Simulation summary

HSE06 run on MnPbTl2Br6 (R-3) finished: max abs(m) in Mn atomic spheres = 4.54 μB
r2SCAN run on NaCs7Si8 (Pa-3) finished: average QTAIM charge of Cs = 0.71 e, average QTAIM charge of Na = 0.80 e, average QTAIM charge of Si = -0.72 e
r2SCAN run on W8V (I4/mmm) finished: stiffness coefficient c11 = 532 GPa, stiffness coefficient c12 = 193 GPa, stiffness coefficient c13 = 194 GPa, stiffness coefficient c33 = 534 GPa, stiffness coefficient c44 = 138 GPa, stiffness coefficient c66 = 137 GPa
r2SCAN run on AlTmGe (Cmcm) (remark: 4f levels left out) finished: calculated E_gap = 0.0 eV
r2SCAN+U shifted to the HSE06 gap run on CoCu2O3 (Pmmn) finished: E_onset (direct absorption, α = 1/μm) = 3.33 eV, calculated absorption onset energy minus bandgap = 0.16 eV, E_onset (direct absorption, α = 10/μm) = 3.41 eV, direct optical absorption coefficient α at λ = 589 nm = 0.00 per μm, maximum theoretical PV efficiency for a 0.5-micrometer-thick absorber (direct absorption only) = 2.0 %
r2SCAN run on AuVHf2C (P4/mmm) finished: abs(m_spin) on V (SOC) = 1.21 μB
HSE06 run on Ti4Ag3SrO12 (Im-3) finished: max abs(m) in Ag atomic spheres = 0.50 μB, max abs(m) in O atomic spheres = 0.11 μB
r2SCAN run on Fe2Pd6Ag (C2/m) finished: d(log moment)/d(log volume) = 0.13, B = 166 GPa
r2SCAN run on Ga3CuMg3 (C2/m) finished: spectral width of the hyperbolic regime = 0.00 eV, average imaginary part of the interband relative permittivity (800–2500 nm) = 40
r2SCAN+rVV10 run on CuInTe2 (Pmn21) finished: solar absorptivity of the opaque material = 64 %, fraction of daylight transmitted by a 10-nm-thick film = 51 %, spectral width of the hyperbolic regime = 0.00 eV, average imaginary part of the interband relative permittivity (800–2500 nm) = 6.6
HSE06 run on C10H15NO3 (P21) finished: calculated E_gap = 6.1 eV
r2SCAN run on RhDyGe (Pnma) finished: unscreened intraband plasma energy = 3.08 eV, smallest principal Drude plasma energy ħω_p = 2.66 eV, lowest plasmon energy = 16.21 eV, solar absorptivity of the opaque material = 50 %, fraction of daylight transmitted by a 10-nm-thick film = 29 %, spectral width of the hyperbolic regime = 0.00 eV
r2SCAN run on ZnPtSr (P63/mmc) finished: modulus of rigidity (G) = 25.7 GPa, Young's modulus of elasticity = 68.2 GPa, Poisson coefficient = 0.33, crystal density = 8.20 g cm⁻³, B = 59.6 GPa, universal anisotropy index A^U = 0.42
r2SCAN run on CaSrBa (P3m1) finished: d(log moment)/d(log volume) = 6.93, B = 9.7 GPa
r2SCAN run on NiY2La (P4/mmm) finished: electronic density of states at the Fermi level N(EF) = 1.11 per eV per atom
r2SCAN+rVV10 run on NpZnRbS3 (Cmcm) finished: minimum Zn–S interatomic distance = 2.30 Å, minimum Np–S interatomic distance = 2.81 Å, minimum Rb–S interatomic distance = 3.35 Å